First-principles data

Task: estimate the r2SCAN+rVV10 result for Er(OH)Se (space group P21/c).
Answer: volume 15.4 Å3/atom

Q: What does r2SCAN+rVV10 give for SnCuP (space group Pnma)?
A: The ΔEf is -0.01 eV per atom.

Task: estimate the evGW0 result for InAl(BO3)2 (space group C2).
Answer: computed band gap 5.63 eV

Q: What does r2SCAN+rVV10 give for BeZn2Te3 (space group P31)?
A: The ΔEf is -0.50 eV per atom.

Task: estimate the r²SCAN result for GaSc2Sr2BaLiAs2O5 (space group Imma).
Answer: shear modulus G 56 GPa and Young's modulus 137 GPa

Q: What does r²SCAN give for Mn3Fe2Ge (space group P2/c)?
A: The volume is 12.6 Å3/atom.

Task: estimate the r²SCAN result for CoNiAl3 (space group P-4c2) (remark: the magnetic order is undecided).
Answer: magnetic moment per atom 0.05 μ_B/atom

Task: estimate the r²SCAN result for La2Nb2O7 (space group Fd-3m).
Answer: volume 13.8 Å3/atom

Q: What does HSE give for Zn4HgSe5 (space group I-4)?
A: The computed lowest direct bandgap is 1.84 eV.

Q: What does r²SCAN give for Ga3YN4 (space group Pmn21)?
A: The computed band gap is 2.20 eV.

Task: estimate the r²SCAN result for Ca(BrO3)2 (space group P-3).
Answer: magnetic moment per atom 0.00 μ_B/atom

Task: estimate the r2SCAN+rVV10 result for VAu2Sb (space group Pmmn).
Answer: volume 18.8 Å3/atom